Task: estimate the r²SCAN result for Ca4TlPb3 [Cmmm].
Answer: V/N 29.2 Å3/atom

Q: What does r²SCAN give for Na2Zn9Al8 [R-3m]?
A: The net magnetization is 0.00 μB per atom.

Q: What does r²SCAN give for Mg2CuAgSb2 [I-4c2]?
A: The V/N is 21.0 Å3/atom.

Task: estimate the r²SCAN result for a (110) slab of Cs₂Mg₂(SO₄)₃ [P2₁3, #198] (remark: perhaps lowered by a distortion).
Answer: γ_surf 0.73 J/m²

Experiment gives C (diamond, Fd-3m) a Grüneisen parameter of 1.1 (298 K, from expansion) and a linear thermal expansion coefficient of 1.05 10⁻⁶/K (298 K).
Q: What does r²SCAN+rVV10, quasi-harmonic to first order give for rhombohedral graphite (C) [R-3m]?
A: The linear thermal expansivity α averaged from 300 K to 1000 K using the r2SCAN meta-GGA is 9.7 ppm/K, the thermal pressure coefficient αK_T at room temperature calculated with r²SCAN is 0.85 MPa/K, the r2SCAN Grüneisen parameter γ at room temperature is 0.53 and the r²SCAN orientation-averaged coefficient of linear thermal expansion at room temperature is 8.3 ppm/K.

Q: What does r²SCAN+rVV10 give for HgGa2GeAs4 [I-42m]?
A: The formation energy per atom is -0.20 eV atom⁻¹.

Q: What does r²SCAN give for a (202̄1) slab of LuCuO₂ [P6₃/mmc, #194] (remark: may be polar)?
A: The γ_surf is 1.10 J/m².

Q: What does r²SCAN give for Cu2GaAlS4 [I-4]?
A: The theoretical band-gap energy is 1.71 eV.